Simulation summary

formula, case, theory, remark, result
isolated TiO2(101) slab of 6 cation layers cleaved from bulk anatase (I41/amd), "(2×1) slab cell, clean, 2 Lu-for-Ti substitution and 1 V_O per 39 Å² surface unit cell, dopants in the surface cation plane", one-shot HSE06 on r2SCAN+rVV10 orbitals and geometries, not checked against measurements; one-shot gaps come out too wide in this compound; the k-mesh can miss a band edge; 4f levels left out, "electron affinity (E_vac − EC), near-dopant face 3.19 eV; electron affinity χ on the far side of the film 4.24 eV; calculated Eg (counting any surface states) 4.15 eV"
substrate-free (100) slab of 6 cation planes cut from body-centered tetragonal ZnO (space group P42/mnm), "Miller indices referred to a 5.5 × 5.5 × 3.3 Å cell, 2×1 surface cell, 4 H2O adsorbed per 36 Å² cell on each surface", one-shot HSE06 on r2SCAN+rVV10 orbitals and geometries, not checked against measurements; some molecules are loosely bound and turn easily; sensitive to the arrangement of H; the k-mesh can miss a band edge, bulk-referenced electron affinity (average of the two surfaces) 4.33 eV
free-standing (010) slab of polar orthorhombic (Pca21) ZrO2 with 6 cation layers, "bulk P along [001], NH3 surface density of 2 per 27 Å² on each of the two faces", one-shot HSE06 on r2SCAN+rVV10 orbitals and geometries, not checked against measurements; sensitive to the arrangement of H; the k-mesh can miss a band edge, bulk-referenced electron affinity (average of the two surfaces) -0.32 eV
a free-standing (101) film of 3 cation layers cut from tetragonal (P42/nmc) Hf0.5Zr0.5O2, "indexed on a 3.6 × 3.6 × 5.2 Å cell, Hf and Zr in alternate planes, in-plane lattice relaxed, with areas as cut, bare", HSE06 on r2SCAN+rVV10 geometries, not checked against measurements; the k-mesh can miss a band edge, "bulk-referenced EA on the higher-vacuum-level side of the slab 2.33 eV; electron affinity E_vac − EC (bulk EC, lower of the two faces' vacuum levels) 2.30 eV"